DFT results

With r2SCAN+rVV10, we obtain for monoclinic Ce2 Cs3 Pu1 Se6 [C2/m] a nearest-neighbour Pu–Se distance of 2.95 Å, a nearest-neighbour Ce–Se distance of 2.99 Å and a nearest-neighbour Cs–Se distance of 3.59 Å.

With r2SCAN+rVV10, we obtain for trigonal Cl6 Ga1 Na1 Rb2 [P3̄m1] a nearest-neighbour Ga–Cl distance of 2.38 Å, a nearest-neighbour Na–Cl distance of 2.69 Å and a nearest-neighbour Rb–Cl distance of 3.42 Å.

Calculations on VMo2B2 [P4/mbm] with DFT-r2SCAN yield a minimum B–B interatomic distance of 1.87 Å, a nearest-neighbour Mo–B distance of 2.34 Å and a nearest-neighbour V–B distance of 2.37 Å.

With DFT-r2SCAN, we obtain for monoclinic Li4 Mg1 O6 Re1 [C2] a nearest-neighbour Re–O distance of 1.87 Å, a nearest-neighbour Li–O distance of 2.03 Å and a nearest-neighbour Mg–O distance of 2.04 Å.

With DFT-r2SCAN, we obtain for SrRhNpO6 [P-31c] a nearest-neighbour Rh–O distance of 2.02 Å, a nearest-neighbour Np–O distance of 2.03 Å and a nearest-neighbour Sr–O distance of 2.50 Å.

With DFT-r2SCAN, we obtain for BaNbF6 [R-3m] a nearest-neighbour Nb–F distance of 1.98 Å and a nearest-neighbour Ba–F distance of 2.59 Å.

Calculations on BiNpN [P4/nmm] with DFT-r2SCAN yield a nearest-neighbour Np–N distance of 2.29 Å and a minimum Bi–Bi interatomic distance of 3.18 Å.

With DFT-r2SCAN, we obtain for tetragonal Al8 V1 [I4/mmm] a nearest-neighbour V–Al distance of 2.75 Å and a minimum Al–Al interatomic distance of 2.76 Å.

With r2SCAN+U, we obtain for monoclinic Mo1 O7 P2 [P2₁/c] a nearest-neighbour P–O distance of 1.49 Å and a nearest-neighbour Mo–O distance of 1.97 Å.

Calculations on monoclinic Cl6 I2 Pu1 [C2/c] with r2SCAN+rVV10 yield a nearest-neighbour Pu–Cl distance of 2.48 Å and a nearest-neighbour I–Cl distance of 2.55 Å.

Calculations on ScHfFeRh [P4mm] with DFT-r2SCAN yield a nearest-neighbour Hf–Fe distance of 2.67 Å, a nearest-neighbour Sc–Fe distance of 2.76 Å and a nearest-neighbour Hf–Rh distance of 2.79 Å.

Calculations on rhombohedral Dy3 Np1 Rb3 S8 [R3̄m] with r2SCAN+rVV10 yield a nearest-neighbour Np–S distance of 2.71 Å, a nearest-neighbour Dy–S distance of 2.75 Å and a nearest-neighbour Rb–S distance of 3.32 Å.